Simulation summary

| Compound | Space group | Functional | Calculated band gap [eV] |
|---|---|---|---|
| orthorhombic V$_2$AlZn$_5$ | C222 | hybrid DFT (HSE06) | 0.0 |